* 4H-CSi (space group P63mc, no. 186), (F_C–As_Si) defect complex, 4H, q = 0, C1 defect symmetry: DFT-r2SCAN shortest F–Si bond length at the defect 1.632 Å, net μ_spin 0 μ_B